First-principles data

The (11-20) surface plane of rhombohedral Mg2Cd3Te5 (magnesium cadmium telluride) (space group #160) (9.2 Å film) was studied in DFT-r2SCAN, where its mean NN distance equals 2.767 Å, its film thickness measured between the outermost atomic centers equals 7.459 Å and its separation of the closest pair of atoms equals 2.737 Å.